{"formula": "A15 Nb3Si", "sg": "Pm-3n, cubic", "xc": "r²SCAN+rVV10", "density of states within about 0.4 eV of the Fermi energy [states/eV per atom]": 1.024}
{"formula": "trigonal Rh2Au3Zn4", "sg": "P-3m1, trigonal", "xc": "PBEsol", "density of states within about 0.4 eV of the Fermi energy [states/eV per atom]": 0.270}
{"formula": "cubic Cu4Al", "sg": "P2_13, cubic", "xc": "TM", "density of states within about 0.4 eV of the Fermi energy [states/eV per atom]": 0.310}
{"formula": "C15 TiCr2", "case": "substitutional Ag impurity at the Ti site (Ag_Ti), Ag doping level: 12.5%", "xc": "SCAN", "density of states within about 0.4 eV of the Fermi energy [states/eV per atom]": 0.822}
{"formula": "orthorhombic LaPdNi4", "sg": "Cmmm, orthorhombic", "case": "neutral Ni monovacancy (V_Ni) (8-fold site), 36-atom supercell", "xc": "r²SCAN+rVV10", "density of states within about 0.4 eV of the Fermi energy [states/eV per atom]": 0.896, "spin polarization near the Fermi level [%]": -55.67, "total spin magnetic moment of the cell [Bohr magnetons]": 9.829, "maximum local spin moment [Bohr magnetons]": 0.595}
{"formula": "orthorhombic TiNiP", "sg": "Pnma, orthorhombic", "case": "substitutional Co impurity at the Ni site (Co_Ni), 1 in every 8 substituted", "xc": "r²SCAN+rVV10", "density of states within about 0.4 eV of the Fermi energy [states/eV per atom]": 0.629}
{"formula": "orthorhombic Zr5Si3", "sg": "Fmmm, orthorhombic", "case": "substitutional Al impurity at the Si site (Al_Si) (9-fold site), 1 in every 12 substituted", "xc": "HSE06", "density of states within about 0.4 eV of the Fermi energy [states/eV per atom]": 0.702}
{"formula": "monoclinic ordered Hf0.5Zr0.5Se0.5Te1.5", "sg": "Cm, monoclinic", "case": "substitutional Sb impurity at the Te site (Sb_Te) (site 2 of 3), 1 in every 18 substituted", "xc": "HSE06+D3(BJ)", "density of states within about 0.4 eV of the Fermi energy [states/eV per atom]": 0.141}